Calculated properties

| compound | space group | system | functional | remark | ordinary Hall coefficient for B ∥ a and ωcτ ≪ 1 at 295 K (RH < 0 for electrons) [×10⁻¹⁰ m³/C] | weak-field ordinary Hall constant at 295 K for a c-axis field (positive if hole-like) [×10⁻¹⁰ m³/C] | ordinary RH at 295 K (low-field limit, directional average, negative if electron-like) [×10⁻¹⁰ m³/C] |
|---|---|---|---|---|---|---|---|
| Al1 Si1 Sr1 | P-6m2, No. 187 | geometry optimized at the r²SCAN level | r²SCAN + spin-orbit coupling + Boltzmann transport with a constant mean free path | the same calculation in r2SCAN missed its lab check; the mean Hall coefficient's sign depends on the scattering that is assumed | 0.511 | -2.67 | -0.551 |
| alpha-MoSi2 | I4/mmm, No. 139 | geometry optimized at the r²SCAN level | LAK + Boltzmann transport with a constant mean free path | the same calculation in r2SCAN missed its lab check | -17.9 | 54.9 | 6.33 |